Calculated properties

| compound | case | theory | remark | adiabatic electron affinity [eV] |
|---|---|---|---|---|
| gaseous SiEt2Cl | name: chlorodiethylsilicon | PBE0-D3(BJ)//ωB97X-D3(BJ) | this method's mean absolute error is over its lab check's limit | 1.45 |
| gaseous CH2C≡CH | name: propargyl radical | PBE0-D3(BJ)//ωB97X-D3(BJ) | this method's mean absolute error is over its lab check's limit | 0.84 |